Compound & Space group & Method & Remark & Result \\
\hline
Bi3Se4 & Cmmm & r²SCAN+rVV10 & - & Bi 6s partial density of states at the Fermi level per eV per Bi atom 0.009; Bi 6p partial density of states at the Fermi level per eV per Bi atom 0.64; Se 4p partial density of states at the Fermi level per eV per Se atom 0.12 \\
Ca$_{2}$CuGa$_{7}$ & P4mm & DFT-r2SCAN & - & copper electric field gradient (V$_{zz}$) -3.47 ×10²¹ V/m²; EFG asymmetry (Cu) 0.00; magnitude of the Cu quadrupole coupling constant 18.4 MHz; highest NQR transition frequency for Cu 9.22 MHz \\
Mo$_{2}$RhIr$_{5}$ & Amm2 & DFT-r2SCAN & - & G-modulus 193 GPa; Young modulus 491 GPa; Poisson's coefficient ν 0.27; mass per unit volume 18.2 g/cm^3; bulk modulus B 354 GPa; universal anisotropy 0.09 \\
Rb$_{3}$U$_{3}$TiS$_{8}$ & R$\bar{3}$m & r²SCAN+rVV10 & - & DOS-weighted average of E − E$_{F}$ over occupied Ti 3d states -2.15 eV; number of electrons in occupied 3p states per S atom 4.7; DOS-weighted average of E − E$_{F}$ over occupied S 3p states -3.65 eV \\
La2RhGe3 & Pmm2 & DFT-r2SCAN & - & number of electrons in occupied 4s states per Ge atom 1.3; DOS-weighted average of E − E$_{F}$ over occupied Ge 4s states -8.76 eV; number of electrons in occupied 4p states per Ge atom 2.8; DOS-weighted average of E − E$_{F}$ over occupied Ge 4p states -2.86 eV \\
Hf$_{2}$NbMn$_{3}$ & Amm2 & DFT-r2SCAN & - & average Bader volume of Hf 16.3 Å³; average Bader volume of Nb 19.1 Å³; average Bader volume of Mn 16.5 Å³ \\
ScPtGaGe & Amm2 & DFT-r2SCAN & - & mean Bader charge on scandium atoms 1.59 e; mean Bader charge on platinum atoms -1.52 e; mean Bader charge on gallium atoms 0.17 e; mean Bader charge on germanium atoms -0.24 e \\
Rh5GaSn2 & Pbam & DFT-r2SCAN & - & Rh 4d partial density of states at the Fermi level per eV per Rh atom 0.98; Ga 4s partial density of states at the Fermi level per eV per Ga atom 0.017; Ga 4p partial density of states at the Fermi level per eV per Ga atom 0.17; Sn 5s partial density of states at the Fermi level per eV per Sn atom 0.035; Sn 5p partial density of states at the Fermi level per eV per Sn atom 0.084 \\
La$_{2}$Sn$_{5}$Ge & I4mm & DFT-r2SCAN & - & density of states at the Fermi level 0.41 per eV per atom \\
Cs$_{2}$Ag$_{2}$CaBr$_{6}$ & C2/m & r²SCAN+rVV10 & - & energy spacing of the two uppermost valence bands 0.06 eV \\
CsGaHfCl$_{6}$ & P$\bar{3}$1c & r²SCAN+rVV10 & - & chlorine electric field gradient (V$_{zz}$) 5.65 ×10²¹ V/m²; EFG asymmetry (Cl) 0.56; magnitude of the Cl quadrupole coupling constant 11.2 MHz; highest NQR transition frequency for Cl 5.87 MHz \\
Ca$_{8}$Pt$_{2}$Ge & Cm & DFT-r2SCAN & - & average volume per atom 30.1 Å³/atom \\
Mn(VO)2(PO4)2 & P21/c & r²SCAN+U & - & G-modulus 53.0 GPa; Young modulus 134 GPa; Poisson's coefficient ν 0.27; mass per unit volume 3.59 g/cm^3; bulk modulus B 90.2 GPa; universal anisotropy 0.87 \\
La2PdAgSb4 & P-4m2 & r²SCAN+rVV10 & - & N(E$_{F}$) with SOC 0.50 per eV per atom \\
Ba$_{6}$Mg$_{5}$In & Immm & DFT-r2SCAN & metallic, and in good metals electrons carry most of the heat & ratio of bulk to shear moduli (K/G) 1.53; longitudinal elastic wave velocity (v$_{l}$) 3.06 km/s; sound velocity v$_{T}$ (shear mode) 1.81 km/s; average sound velocity 2.01 km/s; Debye temperature θ$_{D}$ 173 K; minimum lattice thermal conductivity 0.31 W/m·K \\
Pt$_{5}$In$_{3}$ & Cmmm & DFT-r2SCAN & - & Pt 5d partial density of states at the Fermi level per eV per Pt atom 0.28; In 5s partial density of states at the Fermi level per eV per In atom 0.038; In 5p partial density of states at the Fermi level per eV per In atom 0.23 \\